First-principles data

Calculations on arsenic at the germanium position (AsGe) in rhombohedral ordered Ge0.125Si0.875 in #146 (1 in every 4 substituted) with PET-OMat-S (machine-learned potential) yield an energy of substitution of -0.03 eV. With SevenNet-l3i5 (machine-learned potential), we obtain for platinum at the silver position (PtAg) in rhombohedral NiAg in #166 (1 in every 16 substituted) an energy of substitution of -0.40 eV. With MACE-MPA-0 (machine-learned potential), we obtain for carbon at the nitrogen position (CN) (next to 4 Ga) in monoclinic Ga3AlN2P2 in #8 (1 in every 8 substituted) an energy of substitution of 1.65 eV. With DFT (PBEsol), we obtain for titanium at the zirconium position (TiZr) (site 2 of 2) in orthorhombic ordered Hf0.25Zr0.75O2 in #25 (1 in every 6 substituted) an energy of substitution of 1.43 eV. Calculations on cadmium at the zinc position (CdZn) in cubic perovskite potassium zinc fluoride in #221 (1 in every 8 substituted) with MACE-MPA-0 (machine-learned potential) yield an energy of substitution of 0.72 eV. Calculations on phosphorus at the germanium position (PGe) in cubic PbGe in #216 (1 in every 16 substituted) with DFT (PBE) yield an energy of substitution of 0.09 eV. Calculations on silicon at the phosphorus position (SiP) in zinc-blende gallium phosphide (1 in every 16 substituted) with DFT (PBE) yield an energy of substitution of 1.76 eV. Calculations on oxygen at the nitrogen position (ON) (next to 1 Al, 1 In and 4 Sc) in tetragonal AlSc2InN4 in #139 (1 in every 16 substituted) with SevenNet-0 (machine-learned potential) yield an energy of substitution of -2.57 eV. Calculations on arsenic at the sulfur position (AsS) in orthorhombic SbSBr (antimony sulfobromide) in #62 (1 in every 8 substituted) with PBE+D3(BJ) yield an energy of substitution of 1.85 eV. Calculations on arsenic at the silicon position (AsSi) (site 4 of 5) in triclinic ordered Sn0.375Si0.625 in #1 (1 in every 20 substituted) with DFT (PBEsol) yield an energy of substitution of 0.27 eV. With MACE-MPA-0 (machine-learned potential), we obtain for phosphorus at the selenium position (PSe) in trigonal TiSnS3Se in #156 (1 in every 4 substituted) (remark: doubtful: it includes the strain energy of another functional's geometry) an energy of substitution of 1.66 eV. With MACE-MPA-0+D3(BJ) (machine-learned potential), we obtain for tellurium at the arsenic position (TeAs) in rhombohedral ordered AlP0.5As0.5 in #160 (1 in every 7 substituted) an energy of substitution of 0.29 eV. Calculations on antimony at the germanium position (SbGe) in rutile germanium dioxide in #136 (1-in-8 doping, with -2% equibiaxial strain parallel to (001)) with DFT (PBE) (remark: doubtful) yield an energy of substitution of 2.48 eV. With PET-OMAD-S (machine-learned potential), we obtain for bromine at the sulfur position (BrS) in tetragonal ordered ZnS0.5Se0.5 in #115 (1 in every 8 substituted) an energy of substitution of 0.81 eV. With DFT (PBE), we obtain for chlorine at the oxygen position (ClO) in a sheet of YOI (yttrium oxyiodide) (1 in every 8 substituted) (remark: doubtful: it includes the strain energy of another functional's geometry) an energy of substitution of 5.92 eV. With DFT (PBEsol), we obtain for antimony at the calcium position (SbCa) in alpha-calcium hydride (1 in every 8 substituted) an energy of substitution of 4.52 eV. With PET-OMat-S (machine-learned potential), we obtain for chromium at the tungsten position (CrW) (site 1 of 2) in trigonal ordered Mo0.5W0.5N in #156 (1 in every 8 substituted) an energy of substitution of -0.41 eV. Calculations on antimony at the tellurium position (SbTe) (3-fold site) in rhombohedral GeBi2Te4 in #166 (1 in every 16 substituted) with rev-vdW-DF2 yield an energy of substitution of 0.71 eV. With MACE-MPA-0 (machine-learned potential), we obtain for silicon at the gallium position (SiGa) (site 2 of 4) in rhombohedral ordered Ga0.8Al0.2N in #160 (1 in every 16 substituted) an energy of substitution of -1.01 eV. With DFT (PBE), we obtain for niobium at the tantalum position (NbTa) (site 1 of 2) in trigonal TaSiC2 in #156 (biaxially strained by +1.5% in the ordered crystal's own (0001) plane, 1 out of 8) an energy of substitution of 0.05 eV. With DFT (PBEsol), we obtain for mercury at the indium position (HgIn) in tetragonal Ag3In2Sn in #123 (1 in every 8 substituted) (remark: doubtful) an energy of substitution of -0.07 eV. With MACE-MPA-0 (machine-learned potential), we obtain for scandium at the tantalum position (ScTa) in rhombohedral TaRu in #166 (1 in every 16 substituted) an energy of substitution of -0.34 eV. Calculations on nitrogen at the carbon position (NC) (site 4 of 5) in trigonal GeC (germanium carbide) in #156 (1 in every 20 substituted) with rVV10 (remark: doubtful: it includes the strain energy of another functional's geometry) yield an energy of substitution of 0.31 eV. With DFT-LDA, we obtain for indium at the tin position (InSn) (site 1 of 2) in monoclinic Ag5HgSn2 in #6 (1 in every 8 substituted) (remark: doubtful: it includes the strain energy of another functional's geometry) an energy of substitution of -0.39 eV. Calculations on indium at the silicon position (InSi) in hexagonal ZrBeSi in #194 (1 in every 8 substituted) with PET-OMat-S (machine-learned potential) yield an energy of substitution of 2.27 eV. With DFT (PBEsol), we obtain for N substituting for C in Ti4Al2BC in P-3m1 (1 in 4) an energy of substitution of -2.36 eV. Calculations on Al substituting for Ga (site 1 of 2) in Ga2BiSe4 in P4/nnc (1 in 8) with SevenNet-0+D3(BJ) (machine-learned potential) yield an energy of substitution of -0.64 eV. Calculations on antimony at the tin position (SbSn) (site 2 of 2) in hexagonal SnC (tin carbide) in #186 (1 in every 16 substituted) with r2SCAN meta-GGA (remark: doubtful: it includes the strain energy of another functional's geometry) yield an energy of substitution of 1.71 eV. Calculations on erbium at the titanium position (ErTi) in monoclinic TiSi2O6 in #5 (1 in every 4 substituted) with MACE-MPA-0 (machine-learned potential) yield an energy of substitution of 1.20 eV. Calculations on nitrogen at the oxygen position (NO) (next to 1 Ir) in tetragonal Ba2IrO4 in #139 (1 in every 20 substituted) with SevenNet-0 (machine-learned potential) yield an energy of substitution of 3.79 eV. With r2SCAN meta-GGA, we obtain for tantalum at the niobium position (TaNb) (site 3 of 5) in monoclinic Nb5C2N3 in #8 (1 in every 15 substituted) an energy of substitution of -0.05 eV. With PET-OMat-S (machine-learned potential), we obtain for germanium at the bismuth position (GeBi) (site 3 of 3) in rhombohedral Bi3AlO6 in #146 (1 in every 9 substituted) an energy of substitution of 0.97 eV.